First-principles data

Compound & Space group & Case & Functional & Remark & Average outward displacement of the defect's nearest neighbors [Å] & Largest atomic shift in the host crystal [Å] \\
\hline
VCoPtPd & I-4m2 & neutral Pt-on-Pd antisite, 32-atom cell & r2SCAN & doubtful & -0.003 & 0.016 \\
NaY2AgSe4 & P2/m & neutral Ag vacancy, 32-atom cell & r2SCAN & - & 0.056 & 0.070 \\
orthorhombic Zr5Al2Sn & Fmmm & neutral Zr-site vacancy (14-fold site), 32-atom cell & r2SCAN & - & -0.003 & 0.080 \\
monoclinic MgBeCd2Te4 & Cm & neutral Be-site vacancy, 48-atom cell & r2SCAN & - & 0.080 & 0.288 \\
Mg5ZnIn2 & C2/m & neutral In vacancy, 32-atom cell & r2SCAN & - & -0.046 & 0.101 \\
trigonal ZrNbTe4 & P-3m1 & neutral Zr-site vacancy, 24-atom cell & r2SCAN+D3(BJ) & - & -0.073 & 0.074 \\
hexagonal NbMo3C2N2 & P-6m2 & neutral Mo-site vacancy (next to 3 C and 3 N), 32-atom cell & r2SCAN & - & 0.035 & 0.139 \\
hexagonal Ti4InBiN2 & P-6m2 & neutral N-site vacancy, 32-atom cell & r2SCAN & - & 0.055 & 0.078 \\
tetragonal ordered In0.75Ga0.25As & P-4m2 & neutral As-site vacancy (site 4 of 5), 32-atom cell & r2SCAN & - & -0.183 & 0.970 \\
tetragonal FrMnSb & P4/nmm & neutral Sb-site vacancy, 24-atom cell & r2SCAN & - & -0.183 & 0.208 \\
monoclinic ordered In0.5Al0.5P0.375As0.625 & Cm & neutral In-on-Al antisite defect (next to 4 As), 32-atom cell & HSE06 & - & 0.139 & 0.155 \\
hexagonal HfNbN2 & P-6m2 & neutral Nb-on-Hf antisite defect (site 1 of 2), 48-atom cell & r2SCAN & - & -0.003 & 0.015 \\
tetragonal Hf4CuSi & P4/mcc & neutral Hf-site vacancy, 24-atom cell & r2SCAN & - & -0.024 & 0.465 \\
orthorhombic Ta6NbWC8 & Immm & neutral Ta-site vacancy (site 3 of 3), 32-atom cell & r2SCAN & - & 0.015 & 0.079 \\
rhombohedral TaBSe & R-3m & neutral Ta-site vacancy, 24-atom cell & r2SCAN+D3(BJ) & - & -0.022 & 0.060 \\
Rh5PdSe8 & I-4m2 & neutral Se-on-Rh antisite (4-fold site), 28-atom cell & r2SCAN & - & 0.204 & 0.248 \\
monoclinic La2Mn2CGe2 & C2/m & neutral Mn-on-Ge antisite defect, 28-atom cell & r2SCAN & - & -0.086 & 0.323 \\
NbW3S3Se5 & Cm & neutral W vacancy (site 1 of 3), 24-atom cell & r2SCAN+D3(BJ) & doubtful: the cell, or its vacuum, may be too small for this result & 0.027 & 0.438 \\
tetragonal Cr4NiGaS8 & I-4m2 & neutral S-site vacancy (next to 3 Cr and 1 Ni), 28-atom cell & r2SCAN & doubtful & 0.182 & 0.494 \\
orthorhombic Rb2PbTe2 & Ibam & neutral Rb-site vacancy, 30-atom cell & r2SCAN & - & 0.111 & 0.382 \\
tetragonal ordered InAs0.25Sb0.75 & I-42m & neutral In-on-As antisite defect, 32-atom cell & r2SCAN & - & 0.139 & 0.177 \\
Zr3TaWC5 & Cm & neutral Ta-on-Zr antisite (site 3 of 3), 30-atom cell & r2SCAN & - & -0.061 & 0.069 \\
triclinic NbWS4 & P1 & neutral W-on-Nb antisite defect, 36-atom cell & r2SCAN+D3(BJ) & - & -0.047 & 0.059 \\
cubic V6MoFe & Pm-3 & neutral Mo-site vacancy, 32-atom cell & r2SCAN & - & -0.018 & 0.043 \\